First-principles data

When YPtGa4 [Cmcm] is calculated with DFT-r2SCAN, the ε_2^inter(3 eV) is 17 and the ε_2^inter(5 eV) is 7.0.

When KCdSbCl6 [P312] is calculated with r²SCAN+rVV10, the energy separation ΔE to the next valence band is 1.11 eV.

When Sn4SbAsTe2 [P2/m] is calculated with r²SCAN+rVV10, the free-carrier plasma frequency is 6.07 eV, the RMS Fermi velocity is 8.39 ×10⁵ m/s, the interconnect figure of merit ρλ is 12.1 ×10⁻¹⁶ Ω m², the lowest free-carrier plasma energy is 5.66 eV, the ω_p,max is 6.34 eV and the resistivity–mean free path product along the best axis is 11.2 ×10⁻¹⁶ Ω m².

We ran DFT-HSE06 on CaN2F2 [C2/m] and found that its calculated bandgap is 8.46 eV.

We ran DFT-r2SCAN on LuSc(BO3)2 [R-3] and found that its m_e* (∥ ab) is 2.0 m_e and its electron mass parallel to the c-axis is 2.7 m_e.

We ran DFT-r2SCAN on TiCoPd [C2/m] and found that its ρλ along the worst axis is 29.0 ×10⁻¹⁶ Ω m².

When MnPdPtGa [I-4m2] is calculated with DFT-r2SCAN (remark: elastically unstable), the C11 is 276 GPa, the C12 is 88.9 GPa, the C13 is 140 GPa, the C33 is 253 GPa, the C44 is 71.1 GPa and the C66 is -1.8 GPa.

When Bi2S2ICl [Pmm2] is calculated with r²SCAN+rVV10, the Bader volume averaged over Bi sites is 22.2 Å3, the Bader volume averaged over S sites is 30.6 Å3, the Bader volume averaged over I sites is 48.0 Å3 and the Bader volume averaged over Cl sites is 33.5 Å3.

When NdIrH6 [R-3m] is calculated with DFT-HSE06 (remark: 4f levels left out), the calculated minimum direct band gap is 3.94 eV, the calculated E_gap with SO coupling is 2.81 eV and the calculated lowest direct energy gap with spin–orbit effects is 3.69 eV.

When NaAg2NpCl8 [P-1] is calculated with r²SCAN+rVV10, the calculated bandgap is 0.00 eV.

When CuSc6Se3S2 [C2/m] is calculated with DFT-r2SCAN, the copper 3d density of states at the Fermi energy per eV per copper atom is 0.082, the scandium 3d density of states at the Fermi energy per eV per scandium atom is 0.51, the selenium 4p density of states at the Fermi energy per eV per selenium atom is 0.061 and the sulfur 3p density of states at the Fermi energy per eV per sulfur atom is 0.034.

We ran r²SCAN+rVV10 on SrNi4Bi12 [Im-3] and found that its electron occupation of the 3d subshell per nickel atom is 8.9, its mean energy of the filled nickel 3d states measured from the Fermi level is -2.05 eV, its electron occupation of the 6s subshell per bismuth atom is 1.9, its mean energy of the filled bismuth 6s states measured from the Fermi level is -11.09 eV, its electron occupation of the 6p subshell per bismuth atom is 3.3 and its mean energy of the filled bismuth 6p states measured from the Fermi level is -3.02 eV.